DFT results

compound, symmetry, case, method, remark, result
GaAlZn2Au4La2, #21, -, DFT (LDA), doubtful: it includes the strain energy of another functional's geometry, E_form -0.6 eV per atom
Mn3Co, I4/mmm, -, DFT-PBEsol, doubtful, lattice parameter along the a axis 3.471 Å; c lattice constant 13.87 Å
In2YKCl6, #146, "substitutional strontium impurity at the yttrium site, 1 of 4 replaced", DFT (LDA), -, total spin moment per cell 0.990 Bohr magnetons; largest local spin magnetic moment μ_spin 0.333 Bohr magnetons
(100) Cu3Ir surface, #129, 6.7-Å-thick slab, DFT-r2SCAN, -, mean distance to the closest neighbouring atom 2.476 Å; slab thickness between the outermost nuclei 5.878 Å; minimum distance between any two atoms 2.394 Å